Computed values

thermal ALD of CoSi2 on Si-terminated CoSi2(111) from Co(EtCp)2, then SiH3N(CH3)2, doses: 10 Pa for 2 s then 100 Pa for 10 s, with 5 s purges; a mean-field microkinetic model on r²SCAN+rVV10//rev-vdW-DF2 (worse than guessing on published processes) (remark: this model missed its lab check; growth from the precursor alone may be false; the model has no sink for the precursor's carbon, so any that stays limits growth; no growth of CoSi2, with solid C favoured; that may be false, as this functional puts deposition too far uphill); net Co growth per cycle (400 °C): 0.00 atoms/nm²; net Si growth per cycle (400 °C): 0.00 atoms/nm²
thermal ALD process for CoSi with Co(CO)3(NO) as the first precursor and Si2H6 as the second reactant on Co- and Si-co-terminated CoSi(100), doses: 10 Pa for 2 s then 100 Pa for 10 s, with 5 s purges; a mean-field microkinetic model on r²SCAN+rVV10//rev-vdW-DF2 (worse than guessing on published processes) (remark: this model missed its lab check; growth from the precursor alone may be false; the model has no sink for the precursor's carbon, so any that stays limits growth; saturation is unsure, as dense layers rebuild the surface; the slab's lower magnetic state isn't used; no growth of CoSi, with solid Si3N4 favoured; that may be false, as this functional puts deposition too far uphill); net Co growth per cycle (100 °C): 0.00 atoms/nm²; net Si growth per cycle (100 °C): 0.00 atoms/nm²
thermal ALD of Co on Co(0001) using CoCl2 and HCHO, doses: 10 Pa for 2 s then 100 Pa for 10 s, with 5 s purges; a mean-field microkinetic model on optB88-vdW//rev-vdW-DF2 (worse than guessing on published processes) (remark: this model missed its lab check; growth may be false or begin too cold, as the functionals may put it too far downhill; saturation is unsure, as dense layers rebuild the surface; no growth of Co; that may be false, as this functional puts deposition too far uphill); net Co growth per cycle (300 °C): 0.079 atoms/nm²